Computed values

Within LAK on r2SCAN geometries, an H atom (of a hydroxyl; nearest O at 1.046 and 1.48 Å; its O has Ga at 1.86 Å (which has 4 O), Zn at 2.16 Å (4 O), Zn at 2.20 Å (4 O)) at interstitial H (charge -1; as a hydroxyl; nearest metals Ga at 2.3 Å, Zn at 2.4 Å, Zn at 2.6 Å, Zn at 2.7 Å and Zn at 2.9 Å) in a-GaZnO (Ga:Zn = 1:1) (remark: such values missed their lab check, which had only other elements; a learned potential made the glass; metals trap two of the electrons) is found to have a quadrupole coupling C_Q of ²H of 0.103 MHz and a field-gradient asymmetry η of 0.14. Within r2SCAN meta-GGA, an H atom (neighbours Ga at 1.62 Å (which has 3 O), Zn at 1.90 Å (3 O); nearest O at 2.66 and 2.79 Å) at an O vacancy holding two H (charge 0; as two H on metals; the missing O was bonded to 1 In and 3 Zn; nearest metals Zn at 1.8 Å, In at 1.9 Å, Zn at 2.0 Å, Zn at 3.2 Å and Zn at 3.2 Å) in low-density a-InGaZnO₄ (ρ = 4.75 g/cm³) (remark: such values missed their lab check, which had only other elements; a learned potential made the glass; includes a lasting rearrangement of the glass) is found to have a quadrupole coupling C_Q of ²H of 0.078 MHz and a field-gradient asymmetry η of 0.06.